* RbNpF6 (space group R-3): r²SCAN+U site moments (Np) 1.78 μB
* Na2PuBr6 (space group Pnnm): r²SCAN+U site moments (Pu) 4.03 μB